crystal	case	theory	remark	avg. reaction energy, zero to current coverage [eV]
bare W(110) following sulfur adsorption, 4.7 × 10¹⁴ cm⁻² S added	reaction S(g) → S(surface), A = 0.85 nm² per surface cell	RPBE//r²SCAN+rVV10	r2SCAN+rVV10 missed its lab check	-5.68